DFT results

- gas-phase DEA reaction AlFI2 + e⁻ → AlFI⁻ + I: r2SCAN-D4//ωB97X-D3(BJ) (remark: not checked against measurements) thermochemical onset at 0 K 1.13 eV
- the gas-phase dissociative electron attachment e⁻ + Ru(OH) → Ru⁻ + OH: PBE0-D3(BJ)//ωB97X-D3(BJ) (remark: not checked against measurements; an atom's spin-orbit lowering may be too small) thermochemical onset at 0 K 2.42 eV
- gas-phase dissociative ionization e⁻ + InMe(OMe) → InMe + OCH3⁺ (rearranged) + 2 e⁻: PBE0-D3(BJ)//ωB97X-D3(BJ) (remark: not checked against measurements) thermochemical onset at 0 K 9.13 eV
- dissociative ionization of gas-phase SiF3O by electron impact to give SiOF2⁺ + F + 2e⁻: r2SCAN-D4//ωB97X-D3(BJ) (remark: not checked against measurements) thermochemical onset at 0 K 15.78 eV
- gas-phase dissociative ionization e⁻ + SiCl2(SMe) → SiCl(SMe)⁺ + Cl + 2 e⁻: CCSD(T)//ωB97X-D3(BJ) (remark: not checked against measurements) thermochemical onset at 0 K 11.56 eV
- gas-phase DEA reaction WHF3 + e⁻ → WHF2⁻ + F: PBE0-D3(BJ)//ωB97X-D3(BJ) (remark: not checked against measurements; a ground state's spin is unsure) thermochemical onset at 0 K 4.44 eV
- the gas-phase dissociative ionization e⁻ + PMe → P + CH3⁺ + 2 e⁻: r2SCAN-D4//ωB97X-D3(BJ) (remark: not checked against measurements) thermochemical onset at 0 K 12.83 eV
- gas-phase dissociative ionization e⁻ + SiCpF2 → SiCpF⁺ + F + 2 e⁻: B2GP-PLYP-D3(BJ)//ωB97X-D3(BJ) (remark: not checked against measurements) thermochemical onset at 0 K 12.62 eV